- decomposition of HCN* into CH* and N* over Ni/Si-terminated NiSi(010) (lattice constants ordered b < a < c): RPBE//rev-vdW-DF2 activation energy (E_a) relative to the adsorbed reactant state 1.26 eV, transition-state energy referenced to the vapor-phase reactant 0.07 eV
- MoH2* → MoH* + H* on the Si-terminated Mo3Si(110) surface: rev-vdW-DF2 (remark: this method missed its lab check) activation energy (E_a) relative to the adsorbed reactant state 0.16 eV
- the reaction CH3C(O)2CHC(CH3)O* → CH3C(CH)O* + CH3C(O)O* on Rh(111): r2SCAN+rVV10//rev-vdW-DF2 (remark: the same calculation in rev-vdW-DF2 missed its lab check; the slab's lower magnetic state isn't used) activation energy (E_a) relative to the adsorbed reactant state 0.24 eV
- dissociation of adsorbed CF into C* and F* on W(110): optB88-vdW//rev-vdW-DF2 (remark: the same calculation in rev-vdW-DF2 missed its lab check) activation energy (E_a) relative to the adsorbed reactant state 0.69 eV
- SiH3I* → SiH3* + I* on the Si-terminated NiSi2(111) surface: r2SCAN+rVV10//rev-vdW-DF2 (remark: the same calculation in rev-vdW-DF2 missed its lab check) activation energy (E_a) relative to the adsorbed reactant state 0.35 eV, transition-state energy referenced to the vapor-phase reactant -0.04 eV
- (CH3)3CN* → CH3C(CH2)(CH3)N* + H* on Mo(110) precovered with 7.1 Cl/nm², 1.12 nm² cell: optB88-vdW//rev-vdW-DF2 (remark: the same calculation in rev-vdW-DF2 missed its lab check on clean surfaces' barriers; the layer rearranges into a higher form than its reference, and a lower one may exist) activation energy (E_a) relative to the adsorbed reactant state 1.10 eV, activation energy of the reverse reaction from the separately adsorbed products 0.48 eV, transition-state energy relative to that on the clean surface, both referenced to the gas phase 1.44 eV
- reaction Ti(CH3)2(Cp)* → Ti(CH3)(Cp)* + CH3* on Si-terminated C49-TiSi2(021) (axes a < c < b): optB88-vdW//rev-vdW-DF2 (remark: the same calculation in rev-vdW-DF2 missed its lab check) activation energy (E_a) relative to the adsorbed reactant state 0.61 eV
- Ru(CH2CHCHCH2)(CO)(ads) → Ru(CH2CHCHCH2)(ads) + CO(ads) on Ru(0001): optB88-vdW//rev-vdW-DF2 (remark: the same calculation in rev-vdW-DF2 missed its lab check) activation energy (E_a) relative to the adsorbed reactant state 0.65 eV
- the reaction AlClF2* → AlF2* + Cl* on Al/Rh-terminated RhAl(110): RPBE//rev-vdW-DF2 activation energy (E_a) relative to the adsorbed reactant state 0.24 eV, transition-state energy referenced to the vapor-phase reactant -0.96 eV
- reaction C2* → 2 C* on Si-terminated IrSi(011) (axes b < a < c): optB88-vdW//rev-vdW-DF2 (remark: the same calculation in rev-vdW-DF2 missed its lab check; a lower path, on which other bonds change too, may exist) activation energy (E_a) relative to the adsorbed reactant state 2.48 eV
- HCHO(ads) → CH2(ads) + O(ads) on CoAl(110) with mixed Al/Co termination: rev-vdW-DF2 (remark: this method missed its lab check) activation energy (E_a) relative to the adsorbed reactant state 0.57 eV, transition-state energy referenced to the vapor-phase reactant -1.17 eV
- reaction CH4* → CH3* + H* on Al/Ni-terminated NiAl(110) precovered with 5.3 CH3 per nm², 0.94 nm² cell: r2SCAN+rVV10//rev-vdW-DF2 (remark: the same calculation in rev-vdW-DF2 missed its lab check on clean surfaces' barriers) activation energy (E_a) relative to the adsorbed reactant state 1.42 eV, activation energy of the reverse reaction from the separately adsorbed products 1.13 eV, transition-state energy referenced to the vapor-phase reactant 1.25 eV, transition-state energy relative to that on the clean surface, both referenced to the gas phase 0.08 eV
- the reaction Zn(Me-amd)(C2H5)* → Zn(Me-amd)* + C2H5* on Ir(111), Me-amd: N,N'-dimethylacetamidinate: RPBE//rev-vdW-DF2 (remark: an earlier saddle may be higher) activation energy (E_a) relative to the adsorbed reactant state 0.46 eV, transition-state energy referenced to the vapor-phase reactant -0.11 eV
- O-transfer step from adsorbed CO2 to the Ni(111) surface, CO2* → CO* + O*: r2SCAN+rVV10//rev-vdW-DF2 (remark: the same calculation in rev-vdW-DF2 missed its lab check) activation energy (E_a) relative to the adsorbed reactant state 0.30 eV, transition-state energy referenced to the vapor-phase reactant 0.08 eV
- Cl atom transfer from adsorbed SiCl2F to the Si-terminated (112) surface of tetragonal MoSi2, leaving SiClF*: optB88-vdW//rev-vdW-DF2 (remark: the same calculation in rev-vdW-DF2 missed its lab check; the saddle has no imaginary mode on a rigid slab) activation energy (E_a) relative to the adsorbed reactant state 0.27 eV
- reaction Cu(cyclo[CCH2CH2CHCHCH2CH2CH])(hfac)* → Cu(hfac)* + cyclo[CCH2CH2CHCHCH2CH2CH]* on Al-terminated θ-CuAl2(001), hfac: hexafluoroacetylacetonate: rev-vdW-DF2 (remark: this method missed its lab check; the surface itself rearranges; the saddle has no imaginary mode on a rigid slab) activation energy (E_a) relative to the adsorbed reactant state 1.08 eV
- reaction Si2H6* → 2 SiH3* on Ni-terminated δ-Ni2Si(100) (axes b < a < c): optB88-vdW//rev-vdW-DF2 (remark: the same calculation in rev-vdW-DF2 missed its lab check; an earlier saddle may be higher; it probably has a faster way to split) activation energy (E_a) relative to the adsorbed reactant state 0.67 eV, transition-state energy referenced to the vapor-phase reactant -2.04 eV
- hydrogen transfer from adsorbed CH3CH to the Si-terminated HfSi(210) surface (b < c < a setting) to form adsorbed CH3C: optB88-vdW//rev-vdW-DF2 (remark: the same calculation in rev-vdW-DF2 missed its lab check) activation energy (E_a) relative to the adsorbed reactant state 1.08 eV
- SiClCH2CHCH2* → CH2CHCH2* + SiCl* reaction on silicon-terminated PtSi(011) (axes b < a < c): r2SCAN+rVV10//rev-vdW-DF2 (remark: the same calculation in rev-vdW-DF2 missed its lab check; the barrier may be far too high, as the path may not begin at the reactant's lowest pose) activation energy (E_a) relative to the adsorbed reactant state 0.80 eV
- reaction Ti(CH3)2(Cp)* → Ti(CH3)(Cp)* + CH3* on N/Ti-terminated TiN(100): RPBE//rev-vdW-DF2 activation energy (E_a) relative to the adsorbed reactant state 1.16 eV
- Al(N(CH3)2)I2(ad) dissociation to AlI2(ad) + N(CH3)2(ad) over Al3Ti(110) (Al termination): r2SCAN+rVV10//rev-vdW-DF2 (remark: the same calculation in rev-vdW-DF2 missed its lab check) activation energy (E_a) relative to the adsorbed reactant state 0.91 eV, transition-state energy referenced to the vapor-phase reactant -1.89 eV
- H atom transfer from adsorbed SiH2I2 to the Si-terminated (112) surface of tetragonal WSi2, leaving SiHI2*: r2SCAN+rVV10//rev-vdW-DF2 (remark: the same calculation in rev-vdW-DF2 missed its lab check) activation energy (E_a) relative to the adsorbed reactant state 0.25 eV, transition-state energy referenced to the vapor-phase reactant -0.41 eV
- reaction CCN* → C2* + N* on Ru/Si-terminated CsCl-type RuSi(110): RPBE//rev-vdW-DF2 (remark: a much lower path may exist) activation energy (E_a) relative to the adsorbed reactant state 2.49 eV
- the reaction TaCp(CO)2* → Ta(CO)2* + (Cp)* on Si-terminated TaSi2(10-12): RPBE//rev-vdW-DF2 (remark: the surface itself rearranges; DFT didn't follow the whole path) activation energy (E_a) relative to the adsorbed reactant state 2.73 eV